DFT results

compound  symmetry  system  theory  remark  highest phonon wavenumber at q = 0 (without LO–TO splitting) [1/cm]
Ag3Cu3Sn2  Pm  -  SevenNet-0 (machine-learned potential)  without LO-TO splitting  173
perovskite CsCdF₃  -  -  PET-MAD-S 1.6 (machine-learned potential)  without LO-TO splitting  379
L12 Pt3Sn  Pm-3m  at 7.5 GPa  DFT (r2SCAN)  without LO-TO splitting  187
PdNiSi₂  P4mm  -  DFT-LDA  without LO-TO splitting  401